Crystal	Symmetry	Case	Functional	Result
Ta2Ni2Zn3	C2/m	-	MACE-MPA-0 (machine-learned potential)	ΔH_f -0.12 eV atom⁻¹
SnRe2S5Te	P3m1	-	HSE06+D3(BJ)	D(E) averaged from about 0.2 eV below to about 0.2 eV above E_F 0.264 states/eV per atom
orthorhombic CaCoOS	No. 36	-	HSE06	calculated band gap E_g 3.19 eV
tetragonal MnCo2PtNi4	No. 123	-	OFR2	D(E) averaged from about 0.2 eV below to about 0.2 eV above E_F 0.949 states/eV per atom; spin polarisation near the Fermi level -38.20 %; maximum spin magnetic moment on a single atom 3.254 μB
trigonal HfReSe3Te	No. 156	-	vdW-DF2	ΔH_f -0.57 eV atom⁻¹
tetragonal WNi4Al3	No. 139	-	mBEEF	calculated band gap E_g 0.00 eV
tetragonal FeCo7	No. 123	-	r²SCAN	volumetric mass density 8.892 g cm⁻³; mean nearest-neighbour (NN) spacing 2.472 Å; cell length a 4.976 Å; length of lattice vector c 3.533 Å; shortest distance between cobalt and a neighbouring atom 2.459 Å
cubic RaSrCaFeS6	No. 216	FM	HSE06	net spin moment 0.33 μ_B/atom
orthorhombic Ga4AlB3Sb8	No. 25	-	r²SCAN	ΔH_f 0.11 eV atom⁻¹
Ti3ZrO	Pm-3m	-	MACE-MPA-0 (machine-learned potential)	longitudinal sound speed in the polycrystalline material 5.951 km/s; polycrystalline shear wave velocity 2.922 km/s; Debye temperature from elastic constants 393.9 K
tetragonal Sr2Zn4Ga3Sn	No. 115	-	r²SCAN	volume per atom 21.2 Å³ per atom
trigonal Si6C5Sn	No. 156	-	vdW-DF-C09	D(E) averaged from about 0.4 eV below to about 0.4 eV above E_F 0.244 states/eV per atom